DFT results

We ran HSE06 on AlGeSe in R3̄m and found that its calculated least direct gap is 1.40 eV, its calculated band gap with spin-orbit coupling is 1.30 eV, its density is 3.79 g/cm³ and its energy above competing phases is 3 meV/atom.
When wurtzite BeTe in P63mc is calculated with HSE06, the calculated least direct gap is 3.55 eV and the density is 5.08 g/cm³. In experiments on BeTe (F-43m), the density is 5.09 g/cm³. In experiments on BeTe (zinc blende, F-43m), the smallest direct gap is 4.1 eV (300 K, optical reflection).